One impact of a neutral 50 eV Ar atom on bare amorphous Al2O3 (incident along the normal, aimed at a point 0.1 Å from the highest Al atom, on a line that passes 0.10 Å from Al 0.5 Å below the top and 1.69 Å from O at the top, slab at 0 K) was studied in r2SCAN molecular dynamics (remark: one trajectory, not a mean; a learned potential made the glass), where its maximum depth d$_{max}$ of Ar below the topmost host atom (negative above it) equals -0.39 angstrom, its distance of closest approach between the projectile and any Al atom equals 1.33 angstrom, its distance of closest approach between the projectile and any O atom equals 1.95 angstrom, its energy of the most energetic Al recoil in the target equals 35.86 eV and its energy of the most energetic O recoil in the target equals 14.77 eV.
Within r2SCAN molecular dynamics, one impact of a neutral 15 eV Ar atom on slab of Si$_{0.5}$Ge$_{0.5}$(100)-(2×1) with one Cl at each end of every surface dimer (incident along the normal, aimed at a point 0.1 Å from the highest Si atom, on a line that passes 0.64 Å from Cl 1.9 Å above the top and 0.10 Å from Si at the top, slab at 0 K) (remark: one trajectory, not a mean) is found to have a maximum depth d$_{max}$ of Ar below the topmost host atom (negative above it) of -2.80 angstrom, a distance of closest approach between the projectile and any Cl atom of 1.83 angstrom, a distance of closest approach between the projectile and any Ge atom of 3.20 angstrom, a distance of closest approach between the projectile and any Si atom of 3.28 angstrom, an energy of the most energetic Si recoil in the target of 2.30 eV and an energy of the most energetic Ge recoil in the target of 1.03 eV.
Within r2SCAN molecular dynamics, one impact of a neutral 50 eV Ar atom on α-quartz SiO$_2$(0001) with 9.7 geminal silanols per nm² after 9.7 OH per nm² were exchanged for F (incident along the normal, on a line that passes 1.19 Å from F 1.3 Å above the top and 1.39 Å from Si at the top, slab at 0 K) (remark: one trajectory, not a mean) is found to have a maximum depth d$_{max}$ of Ar below the topmost host atom (negative above it) of 0.72 angstrom, a distance of closest approach between the projectile and any F atom of 1.60 angstrom, a distance of closest approach between the projectile and any O atom of 1.67 angstrom, a distance of closest approach between the projectile and any Si atom of 1.60 angstrom, an energy of the most energetic Si recoil in the target of 5.13 eV and an energy of the most energetic O recoil in the target of 8.01 eV.
Within r2SCAN molecular dynamics, one impact of a neutral 50 eV Ar atom on bare Ru(0001) slab (incident along the normal, on a line that passes 0.77 Å from Ru at the top and 1.30 Å from Ru 2.0 Å below the top, slab at 0 K) (remark: one trajectory, not a mean) is found to have a maximum depth d$_{max}$ of Ar below the topmost host atom (negative above it) of -0.73 angstrom, a distance of closest approach between the projectile and any Ru atom of 1.39 angstrom and an energy of the most energetic Ru recoil in the target of 18.30 eV.
Within r2SCAN molecular dynamics, one impact of a neutral 75 eV Ar atom on Si(100)-(2×1):Cl with one Cl per dimer Si atom (incident along the normal, aimed at a point 0.1 Å from the middle of the widest gap between the top atoms, on a line that passes 1.90 Å from Si 1.2 Å below the top and 0.15 Å from Si 2.5 Å below the top, slab at 0 K) (remark: the slab is thin for this impact; one trajectory, not a mean) is found to have a maximum depth d$_{max}$ of Ar below the topmost host atom (negative above it) of 3.92 angstrom.
One impact of a neutral 50 eV Ar atom on adsorbate-free TiN(100) (incident at 30° from the normal, on a line that passes 0.06 Å from N at the top and 1.98 Å from Ti 0.2 Å below the top, slab at 0 K) was studied in r2SCAN molecular dynamics (remark: one trajectory, not a mean), where its maximum depth d$_{max}$ of Ar below the topmost host atom (negative above it) equals 0.23 angstrom, its distance of closest approach between the projectile and any N atom equals 1.30 angstrom, its distance of closest approach between the projectile and any Ti atom equals 1.95 angstrom, its energy of the most energetic Ti recoil in the target equals 6.18 eV and its energy of the most energetic N recoil in the target equals 18.18 eV.
One impact of a neutral 25 eV Ar atom on β-Si$_3$N$_4$(0001) with 6.0 F per nm² and 6.0 NH per nm² (incident along the normal, on a line that passes 0.15 Å from H 0.7 Å above the top and 0.52 Å from N 0.2 Å below the top, slab at 0 K) was studied in PBEsol molecular dynamics (remark: not checked against measurements; one trajectory, not a mean), where its maximum depth d$_{max}$ of Ar below the topmost host atom (negative above it) equals 0.23 angstrom and its greatest recoil energy of any of the slab's atoms equals 4.89 eV.